Computed values

Formula  Symmetry  System  Functional  Remark  Result
MgO (magnesia)  #225  Ge$_\text{Mg}$, total magnetic moment 0 μB for q = +2 and 1 μB for q = +1  DFT-HSE06  one charge is never the lowest (negative U); from an extrapolated curve; such values missed their lab check  relaxation energy in charge state +1, from the equilibrium geometry of charge state +2 1.88 eV; electron–phonon coupling strength (Huang–Rhys factor) in charge state +1, from the geometry of charge state +2 26
surface reaction Ir(CH$_{2}$CHCH$_{2}$)$_{3}$_ads → Ir(CH$_{2}$CHCH$_{2}$)$_{2}$(CH$_{2}$CCH$_{2}$)_ads + H_ads on Ir(111) with 5.0 × 10¹⁴ cm⁻² of preadsorbed O  -  surface cell area 1.61 nm²  harmonic transition-state theory on rev-vdW-DF2  this method missed its lab check on clean surfaces' barriers; any barrier to entering the layer is left out; may be too fast, as any rise to the separated fragments isn't counted  log10 of the reactive uptake coefficient at 300 °C, excluding site blocking by the layer 0.0
first-order saddle point in the aqueous H$_{3}$O⁺ acid hydrolysis of the Ti-O bond of the Ti(OH)$_{3}$-OTi(OH)$_{3}$ cluster modelling TiO$_{2}$  -  2 further explicit waters, etchant at 1 mol/L, hydrolysis; at this point: Ti-O breaks  ωB97M-V/SMD//B3LYP-D4  -  Wiberg bond order between the central Ti and the leaving O 0.04; IAO-derived charge of the titanium center 1.55 e; intrinsic atomic orbital (IAO) charge of the departing oxygen -0.75 e
rutile stannic oxide  #136  Sb$_\text{Sn}$–Ga$_\text{Sn}$ center, charge +1, spin 1/2, about Cs symmetry, nucleus: Sn with 6 O at 2.00 to 2.18 Å, 2.18 Å from the atom with the most spin  r2SCAN on HSE06 geometries  -  Voronoi spin population of the atom -0.007 electrons